LAK ΔSCF on r²SCAN geometries gives an O atom (neighbours Ga at 1.86 Å (which has 3 O), In at 2.12 Å (5 O), In at 2.19 Å (5 O); 3.13 Å from the defect) at an O vacancy (charge 0; the missing O was bonded to 1 In, 1 Ga and 2 Zn; nearest metals Ga at 1.5 Å, In at 1.9 Å, Zn at 2.4 Å, Zn at 2.5 Å and Zn at 3.6 Å) in low-density a-InGaZnO4 (ρ = 5.24 g/cm³) (remark: not checked against measurements; a learned potential made the glass) an O 1s XPS binding energy shift vs. the mean over O atoms in the defect-free film of 0.11 eV.